DFT results

Compound; System; Theory; Remark; Distance from Co to its nearest bonded Si neighbour [Å]; max. Co-Si bond distance [Å]; Co–C bond length to the adsorbate [Å]
clean Si-Co-Si trilayer-terminated CoSi2(111); "surface Co atom (bonded to 6 Si, and to C of the adsorbate; 0.1 Å below the adsorbate-free surface's top heavy atom) beside intact adsorbed CoCp(CO)2, adsorbed at an areal density of 0.91/nm²"; r2SCAN+rVV10; partly dissociated, with a bond stretched by over 18%; 2.28; 2.50; 1.80